DFT results

Q: What does r²SCAN give for a missing O atom next to H in an interstitial position in zircon-type hafnium silicate (q = -3) (remark: such values missed their lab check)?
A: The initial-state O 1s binding-energy shift from the perfect crystal (one atom 2.9 Å from the defect's centre, the higher in value of 2 sorts there) is -0.79 eV, the initial-state O 1s binding-energy shift from the perfect crystal (one atom 3.1 Å from the defect's centre) is -1.43 eV, the initial-state O 1s binding-energy shift from the perfect crystal (one atom 3.3 Å from the defect's centre, the lower in value of 2 sorts there) is -1.07 eV, the initial-state O 1s binding-energy shift from the perfect crystal (one atom 3.3 Å from the defect's centre, the higher in value of 2 sorts there) is -0.92 eV, the initial-state O 1s binding-energy shift from the perfect crystal (one atom 3.4 Å from the defect's centre) is -1.08 eV and the initial-state O 1s binding-energy shift from the perfect crystal (mean over 2 atoms 4.3 Å from the defect's centre) is -1.65 eV.

Q: What does r²SCAN give for Cl on O's site next to Cl on O's site in Cu2O (Pn-3m) (charge 0) (remark: such values missed their lab check)?
A: The initial-state O 1s binding-energy shift from the perfect crystal (one atom 3.1 Å from the defect's centre) is -0.52 eV and the initial-state O 1s binding-energy shift from the perfect crystal (one atom 4.6 Å from the defect's centre) is -0.43 eV.

Task: estimate the r²SCAN result for Al on Hf's site next to La on Zr's site in HfZrO4 (Pc) (polar orthorhombic phase, Hf and Zr in alternate (001) planes, charge -2) (remark: such values missed their lab check).
Answer: initial-state O 1s binding-energy shift from the perfect crystal (one atom 1.1 Å from the defect's centre) -0.80 eV, initial-state O 1s binding-energy shift from the perfect crystal (one atom 1.7 Å from the defect's centre) -0.23 eV, initial-state O 1s binding-energy shift from the perfect crystal (one atom 2.6 Å from the defect's centre) -0.63 eV, initial-state O 1s binding-energy shift from the perfect crystal (one atom 2.8 Å from the defect's centre) -0.46 eV, initial-state O 1s binding-energy shift from the perfect crystal (one atom 3.0 Å from the defect's centre) -0.67 eV and initial-state O 1s binding-energy shift from the perfect crystal (one atom 3.1 Å from the defect's centre, the lower in value of 2 sorts there) -0.74 eV

Q: What does r²SCAN give for a Zr substitutional on In next to F in an interstitial position in c-indium oxide (q = 0, 6-fold coordinated In site, host In–O bond lengths 2.13–2.23 Å) (remark: such values missed their lab check)?
A: The initial-state O 1s binding-energy shift from the perfect crystal (one atom 3.2 Å from the defect's centre, the higher in value of 2 sorts there) is 0.02 eV, the initial-state O 1s binding-energy shift from the perfect crystal (one atom 3.4 Å from the defect's centre, the lower in value of 2 sorts there) is -0.45 eV, the initial-state O 1s binding-energy shift from the perfect crystal (one atom 3.4 Å from the defect's centre, the higher in value of 2 sorts there) is -0.08 eV, the initial-state O 1s binding-energy shift from the perfect crystal (mean over 2 atoms 3.6 Å from the defect's centre) is 0.10 eV and the initial-state O 1s binding-energy shift from the perfect crystal (one atom 5.8 Å from the defect's centre) is -0.15 eV.

Q: What does r²SCAN give for a Ge substitutional on Y next to a missing O atom in cubic yttrium oxide (Ia-3) (q = +3, 6-fold coordinated Y site, host Y–O bond lengths 2.25–2.33 Å) (remark: such values missed their lab check)?
A: The initial-state O 1s binding-energy shift from the perfect crystal (one atom 1.7 Å from the defect's centre) is 1.94 eV, the initial-state O 1s binding-energy shift from the perfect crystal (one atom 1.8 Å from the defect's centre) is 1.91 eV, the initial-state O 1s binding-energy shift from the perfect crystal (one atom 1.9 Å from the defect's centre) is 1.80 eV, the initial-state O 1s binding-energy shift from the perfect crystal (one atom 3.0 Å from the defect's centre) is 1.88 eV, the initial-state O 1s binding-energy shift from the perfect crystal (one atom 3.2 Å from the defect's centre) is 0.36 eV and the initial-state O 1s binding-energy shift from the perfect crystal (one atom 3.3 Å from the defect's centre) is 1.03 eV.

Task: estimate the r²SCAN result for Al on Hf's site next to interstitial Cu in monoclinic HfO2 (P21/c) (charge -2) (remark: such values missed their lab check).
Answer: initial-state O 1s binding-energy shift from the perfect crystal (one atom 1.5 Å from the defect's centre) -0.37 eV, initial-state O 1s binding-energy shift from the perfect crystal (one atom 1.8 Å from the defect's centre) -0.29 eV, initial-state O 1s binding-energy shift from the perfect crystal (one atom 2.2 Å from the defect's centre) -0.45 eV, initial-state O 1s binding-energy shift from the perfect crystal (one atom 2.3 Å from the defect's centre) -0.53 eV, initial-state O 1s binding-energy shift from the perfect crystal (one atom 3.0 Å from the defect's centre, the lower in value of 2 sorts there) -0.49 eV and initial-state O 1s binding-energy shift from the perfect crystal (one atom 3.0 Å from the defect's centre, the higher in value of 2 sorts there) -0.28 eV

Q: What does r²SCAN give for a Ga substitutional on Al next to a La substitutional on Al in sapphire (alumina) (q = -2) (remark: such values missed their lab check)?
A: The initial-state O 1s binding-energy shift from the perfect crystal (one atom 3.9 Å from the defect's centre) is -1.19 eV and the initial-state O 1s binding-energy shift from the perfect crystal (one atom 4.1 Å from the defect's centre) is -1.06 eV.